bare Ge(100), with buckled dimers (p(2×2)), surface Ge atom (bonded to 3 Ge, and to Br of the adsorbate; 0.5 Å below the adsorbate-free surface's top heavy atom; one of 2 alike) beside reacted Br2 (split into 2 × Br (on Ge)), coverage 0.78 per nm² by r2SCAN on r2SCAN+rVV10 geometries (remark: other products may be lower) → Bader charge of Ge (ground state) 0.36 e, Bader charge of Ge (with the core hole, counting its charge) 0.07 e, range of the initial-state Ge 3d5/2 shifts over the like atoms (highest less lowest) 0.18 eV